Simulation summary

Calculations on the (010) surface of Tl2Te3 in C2/c with r2SCAN+rVV10 yield a surface energy of 0.34 J/m2.
With DFT-r2SCAN, we obtain for the (110) surface of diamond cubic Si in Fd-3m a surface energy of 1.73 J/m2. As measured, it has a surface energy of 1.81 J/m² (single crystal, (110) face, double cantilever beam).
With DFT-r2SCAN, we obtain for the (112) surface of ErB2C2 in P4/mbm a surface energy of 1.93 J/m2.
With r2SCAN+rVV10, we obtain for a (211)-oriented surface of chalcopyrite AgAlTe2 a surface energy of 0.54 J/m2.
Calculations on a (20-1)-oriented surface of LaSc3S6 in P21/m with r2SCAN+rVV10 yield a surface energy of 0.81 J/m2.
With DFT-r2SCAN, we obtain for a (20-1)-oriented surface of Lu4Zr3O12 in P-1 a surface energy of 1.25 J/m2.
With DFT-r2SCAN, we obtain for a (201)-oriented surface of ZrPd6Cu in P4/mmm a surface energy of 1.62 J/m2.
With r2SCAN+rVV10, we obtain for a (112)-oriented surface of CaLa2S4 in I-42d a surface energy of 0.87 J/m2.
With DFT-r2SCAN, we obtain for a (111)-oriented surface of NiIr3 in I4/mmm a surface energy of 2.67 J/m2.
With DFT-r2SCAN, we obtain for a (100)-oriented surface of LaCu2Ga5 in Immm a surface energy of 0.90 J/m2.
With DFT-r2SCAN, we obtain for a (111)-oriented surface of LiSrAs in Pnma a surface energy of 0.78 J/m2.
Calculations on the (30-2) surface of CaCu4P2 in P21/c with DFT-r2SCAN yield a surface energy of 0.98 J/m2.
Calculations on the (001) surface of Tc2Al in I4/mmm with DFT-r2SCAN yield a surface energy of 2.80 J/m2.
With DFT-r2SCAN, we obtain for the (10-12) surface of Sr2PdGa3 in P-6m2 a surface energy of 0.76 J/m2.
Calculations on a (100)-oriented surface of Li2Tl2GeTe4 in Fmm2 with DFT-r2SCAN yield a surface energy of 0.14 J/m2.
With DFT-r2SCAN, we obtain for a (11-1)-oriented surface of Cu2Ga2TeSe3 in C2 a surface energy of 0.39 J/m2.